Computed values

| Formula | Symmetry | Case | Functional | Remark | Workfunction [eV] |
|---|---|---|---|---|---|
| tetragonal Ti<sub>4</sub>NbN<sub>4</sub> | I4/m, No. 87 | (100) surface, film thickness 6.7 Å | r2SCAN meta-GGA | - | 2.85 |
| tetragonal CaY<sub>2</sub>Cu | P4/mmm, No. 123 | (110) surface, film thickness 12.4 Å | r2SCAN+SOC | - | 2.96 |
| orthorhombic Ta<sub>11</sub>Ru | Immm, No. 71 | (001) surface, film thickness 20.6 Å | HSE06 hybrid DFT | - | 4.96 |
| rhombohedral Sc<sub>4</sub>HfN<sub>4</sub> | R-3m, No. 166 | (10-11) surface, film thickness 5.5 Å | HSE03 | - | 3.57 |
| tetragonal Fe<sub>4</sub>Pd<sub>5</sub> | I4/mmm, No. 139 | (110) surface, film thickness 11.3 Å | HSE06 hybrid DFT | doubtful: the cells may be in different spin or electronic states, so their differences needn't come from the stated change | 4.28 |
| Zr4AgZn | P4/mmm | (101) surface, 9.4 Å film | r2SCAN+SOC | - | 3.23 |
| tetragonal InBi | P4/nmm, No. 129 | (100) surface, film thickness 12.2 Å | DFT-LDA | - | 4.33 |
| TaV5W4 | P4/mmm | (101) surface, 9.0 Å film | r2SCAN meta-GGA | - | 3.94 |
| tetragonal LaAg<sub>4</sub>Al<sub>2</sub> | I4/mmm, No. 139 | (100) surface, film thickness 10.4 Å | HSE06 hybrid DFT | - | 3.69 |
| rhombohedral Mg<sub>5</sub>Y | R32, No. 155 | (10-10) surface, film thickness 4.8 Å | mTASK | - | 3.35 |
| Ta2Rh | I4/mcm | (100) surface, 12.5 Å film | optB88-vdW | - | 3.78 |
| orthorhombic HfCrAl<sub>4</sub> | Pmma, No. 51 | (001) surface, film thickness 6.6 Å | HSE06 hybrid DFT | - | 4.34 |
| rhombohedral SrNiCu<sub>2</sub> | R-3m, No. 166 | (11-20) surface, film thickness 8.2 Å | HSE06 hybrid DFT | - | 3.21 |
| Cu<sub>2</sub>SiS<sub>3</sub> | - | thin (010)-oriented layer, about 11 Å thick, orientation given in the ordered crystal's axes, with tellurium in place of the outermost sulfur | HSEsol | doubtful: this k-mesh is coarse for a metal | 3.89 |
| Mg3LaY2Ir3 | Amm2 | (010) surface, 18.8 Å film | DFT-LDA | - | 3.26 |
| AgCu5 | Amm2 | (010) surface, 5.3 Å film | HSE06 hybrid DFT | - | 4.25 |
| AgCuIn2Bi2 | F222 | (110) surface, 9.7 Å film | r2SCAN meta-GGA | - | 4.17 |
| tetragonal SrHfPd<sub>2</sub> | P4/mmm, No. 123 | (110) surface, film thickness 4.8 Å | r2SCAN meta-GGA | - | 2.85 |
| tetragonal WPd<sub>4</sub> | I4/m, No. 87 | (001) surface, film thickness 3.8 Å | DFT-LDA | - | 5.41 |
| hexagonal Sc<sub>2</sub>AuAl<sub>3</sub> | P6<sub>3</sub>/mmc, No. 194 | (10-10) surface, film thickness 9.3 Å | HSE06 hybrid DFT | - | 3.49 |
| cubic CmO<sub>2</sub> | Fm-3m, No. 225 | (111) surface, film thickness 9.3 Å | r2SCAN meta-GGA | doubtful | 5.57 |
| cubic MgYNiCu | F-43m, No. 216 | (110) surface, film thickness 6.9 Å | HSE06 hybrid DFT | - | 3.23 |
| tetragonal TaRhCoZn | I-4m2, No. 119 | (100) surface, film thickness 8.0 Å | HSE06 hybrid DFT | - | 4.57 |
| OsK₂RbO₄ | I4̄m2, No. 119 | (100) surface, slab thickness = 15.8 Å | GGA-PBEsol | - | 3.37 |
| tetragonal BaMgCuAs<sub>2</sub> | I-4m2, No. 119 | (100) surface, film thickness 8.4 Å | HSE06 hybrid DFT | - | 3.32 |
| tetragonal Co<sub>2</sub>CuAl<sub>3</sub> | P4/mmm, No. 123 | (110) surface, film thickness 10.0 Å | HSE06 hybrid DFT | doubtful | 4.82 |
| hexagonal MgLaCu<sub>2</sub> | P6<sub>3</sub>/mmc, No. 194 | (10-10) surface, film thickness 11.9 Å | TASK | - | 2.39 |
| trigonal TaNbCSe<sub>2</sub> | P3m1, No. 156 | nanosheet, 3 ML | rev-vdW-DF2 | doubtful: the differences between the cells may be largely numerical noise or rounding | 5.20 |
| CoPt<sub>2</sub>Cu | - | thin (110)-oriented layer, ≈8-Å-thick layer | DFT-LDA | - | 5.37 |
| BaInP | Pnma | (100) surface, 15.2 Å film | r2SCAN meta-GGA | - | 3.52 |
| FeCoNi3 | I4mm | (100) surface, 6.1 Å film | r2SCAN meta-GGA | - | 4.29 |
| L12 Fe3Ni | Pm-3m | (111) surface, 4.0 Å film | GGA-PBEsol | - | 4.96 |